First-principles data

vdW-DF-cx gives trigonal Hf2 Ni12 Si7 (space group P-3) a density of states within about 0.4 eV of the Fermi level of 0.501 states/eV per atom.
HSE06 predicts that dolomite-type MgCdC2O6 (-3% uniaxial strain along [11-20]) has a mean electron effective mass of 0.94 m_e.
r²SCAN-L gives trigonal C1 Hf1 Mo1 N1 (space group P3m1) (on the lattice of NbMoCN) a density of states within about 0.2 eV of the Fermi level of 0.342 states/eV per atom.
PBEsol gives rhombohedral C4 Mo1 Nb3 (space group R-3m) a calculated band gap of 0.00 eV.
PBEsol gives Be2HgZn2Se5 (space group R3m) (+0.75% uniaxial strain along [11-20]) a mean electron effective mass of 0.11 m_e.
SCAN+rVV10 gives Ba2BiBr (space group R-3m) a formation energy of -1.72 eV/atom.
EAM (force field) gives tetragonal Co1 Cu3 Ni4 (space group P4/mmm) a shear modulus (Hill average) of 74.44 GPa, a Young's modulus (Hill average) of 192.1 GPa, an elastic constant C11 of 278.7 GPa, an elastic constant C12 of 59.04 GPa, an elastic constant C13 of 123.9 GPa and an elastic constant C33 of 204.9 GPa.
r2SCAN predicts that orthorhombic Al1 Fe1 Si2 (space group Cmcm) (+4.5% uniaxial strain along [001]) has a lattice constant a of 3.417 Å, a lattice constant b of 8.307 Å, a lattice constant c of 7.389 Å, a density of 4.402 g/cm³, a mean distance to the nearest neighbour of 2.365 Å and a shortest distance from Al to its first shell of neighbours of 2.355 Å.
PBEsol gives Cs2HfCl4Br2 (space group C2/m) a formation energy of -1.99 eV/atom.
MS-PBEl gives orthorhombic Ag1 Cu3 (space group Pmmn) (remark: doubtful: it includes the strain energy of another functional's geometry) a formation energy of 0.09 eV/atom.
PET-MAD-S 1.6+D3(BJ) (machine-learned potential) gives rhombohedral As1 Cl3 (space group R-3) (at 4 GPa) a lowest optical phonon at the zone centre (negative if imaginary) of 81.28 cm⁻¹.
HSE06 gives C40 TaSi2 (space group P6422) (remark: doubtful: it includes the strain energy of another functional's geometry) a formation energy of -0.54 eV/atom. When it is measured, the formation enthalpy is -119.3 kJ/mol (298 K).
PBEsol predicts that orthorhombic Cu6 Ge1 Mg1 (space group Cmmm) (P4/mmm order) has a density of states within about 0.4 eV of the Fermi level of 0.301 states/eV per atom.
HSE06 gives orthorhombic Bi1 O2 Se1 Y1 (space group Cmcm) (+2.4% biaxial strain in the (100) plane) a volume of 18.5 Å³/atom.
PBEsol gives Sc2Mg3Ge (space group Pm) (on the lattice of Sc2Pb3Ge) (remark: doubtful: it relaxed to a cell whose proportions differ from the given one's by over 8%) a calculated band gap of 0.00 eV.
r2SCAN predicts that monoclinic Ca1 Cl4 I2 Rb1 V1 (space group C2) (spins alternating (110) planes) has a net magnetic moment of 0.00 μB/atom.
HSE06 predicts that Li2HgGeS2Se2 (space group Fmm2) (+2% biaxial strain in the (001) plane, other dimensions held) has a mean distance to the nearest neighbour of 2.381 Å, a shortest distance from S to its first shell of neighbours of 2.239 Å and a longest distance from S to its first shell of neighbours of 2.674 Å.
PBEsol predicts that Nb4Sn4BiSb3 (space group I4mm) has a volume of 21.6 Å³/atom.
LDA gives orthorhombic Ga1 Mg3 Sn4 (space group Pmmm) (+1% biaxial strain in the (001) plane) a density of states within about 0.2 eV of the Fermi level of 0.437 states/eV per atom.
WC predicts that trigonal Hf1 N3 Nb1 Zr1 (space group P3m1) (remark: doubtful: it includes the strain energy of another functional's geometry) has a formation energy of -1.91 eV/atom.
rVV10 predicts that trigonal C6H16ClN (space group P31c) has a lowest optical phonon at the zone centre (negative if imaginary) of 52.51 cm⁻¹.
r2SCAN predicts that rhombohedral Ge3 Mg4 Se5 Te2 (space group R3m) (-2% biaxial strain in the (0001) plane) has a mean electron effective mass of 0.26 m_e.
PBEsol predicts that tetragonal Mg1 Pd2 Zr1 (space group P4/mmm) has a volume of 16.9 Å³/atom.
evGW@r²SCAN gives monoclinic Al2 F8 Hf1 (space group C2/m) (-2% biaxial strain in the (010) plane) a calculated smallest direct gap of 7.676 eV.